bare Cu(111), reaction C5H7N2* + H2O → IMe + OH* at a full inhibitor layer of 1,3-dimethylimidazol-2-ylidene (bound by IMe → C5H7N2* + ½ H2; 3.4 per nm²), 1.48 nm² cell, gas at 10 Pa | transition-state theory on rev-vdW-DF2//r2SCAN+rVV10 (remark: r2SCAN+rVV10 missed its lab check on layers' densities and losses) | Arrhenius activation energy of the reaction from the adsorbed state (250 °C): 0.78 eV | log10 of the rate constant of the reaction from the adsorbed state in s⁻¹ (250 °C): 3.4 | log10 of the reverse rate constant in s⁻¹ (250 °C): 5.4 | Arrhenius activation energy of desorption of the gaseous product (250 °C): 0.77 eV | log10 of the rate constant of desorption of the gaseous product in s⁻¹ (250 °C): 11.1 | log10 of the reaction probability per collision (250 °C): -8.5
amorphous SiO2 film surface with an areal OH density of 4.1/nm², reaction O-H* + MoCl5 → O-MoCl4* + HCl at a full inhibitor layer of benzoic acid (bound by PhCOOH + OH* → C7H5O2* + H2O; 3.4 per nm²), surface cell area 1.45 nm² | r2SCAN+rVV10 (remark: not checked against measurements; one patch of a glass that a learned potential made; the slab has a lower form) | reaction energy (from the separated reactants to the adsorbed products): 0.49 eV | reaction energy (from the separated reactants to the separated products): 0.89 eV
amorphous HfO2 film surface with an areal OH density of 6.7/nm², Hf(NO3)4 adsorbed on a full inhibitor layer of bis(dimethylamino)dimethylsilane (bound by SiMe2(NMe2)2 + H* → SiC4H12N* + C2H7N; 1.7 per nm²), surface cell area 1.19 nm² | transition-state theory on r2SCAN+rVV10 (remark: not checked against measurements; one patch of a glass that a learned potential made; with estimated vibrations) | Arrhenius activation energy of molecular desorption (250 °C): 0.52 eV | log10 of the prefactor of molecular desorption in s⁻¹ (250 °C): 17.7 | log10 of the rate constant of molecular desorption in s⁻¹ (150 °C): 11.4 | log10 of the rate constant of molecular desorption in s⁻¹ (250 °C): 12.6
TiN(111) with NH adsorbed at full coverage in the would-be N positions of the next layer, reaction Mo(CO)6 → Mo(CO)5* + CO, 0.93 nm² surface unit cell, gas-phase pressure of 10 Pa | transition-state theory on r2SCAN+rVV10 (remark: this method missed its lab check on sticking probabilities; a lower path may exist) | log10 of the net rate per site in s⁻¹, ignoring competing reactions (150 °C): -9.4 | log10 of the net rate per site in s⁻¹, ignoring competing reactions (250 °C): -7.4 | log10 of the net rate per site in s⁻¹, ignoring competing reactions (350 °C): -6.0 | log10 of the net rate per site in s⁻¹, ignoring competing reactions (450 °C): -5.0
bare tungsten(110), reaction MoCl5 → MoCl4* + Cl* at a full inhibitor layer of pinacolborane (bound by HBpin → BC6H12O2* + ½ H2; 2.7 per nm²), less one molecule per cell,, 1.48 nm² surface unit cell, gas-phase pressure of 10 Pa | transition-state theory on r2SCAN+rVV10 (remark: not checked against measurements; from a constrained structure, not a true saddle; other bonds change too; with estimated vibrations) | log10 of the net rate per site in s⁻¹, ignoring competing reactions (250 °C): 4.1 | log10 of the net rate per site in s⁻¹, ignoring competing reactions (400 °C): 4.1 | log10 of the net rate per site in s⁻¹, ignoring competing reactions (550 °C): 4.0
bare ruthenium(0001), reaction C9H22NO3Si* → C9H21NO3Si + H* at a full inhibitor layer of (3-aminopropyl)triethoxysilane (bound by APTES → SiC9H22NO3* + ½ H2; 1.3 per nm²), surface cell area 1.57 nm² | transition-state theory on optB88-vdW//r2SCAN+rVV10 (remark: r2SCAN+rVV10 missed its lab check on layers' densities and losses; faster ways of decomposing weren't searched; the loss may only thin the layer) | log10 of the net rate per site in s⁻¹, ignoring competing reactions (150 °C): -15.0 | log10 of the net rate per site in s⁻¹, ignoring competing reactions (250 °C): -7.7 | log10 of the net rate per site in s⁻¹, ignoring competing reactions (350 °C): -2.9 | log10 of the net rate per site in s⁻¹, ignoring competing reactions (450 °C): 0.6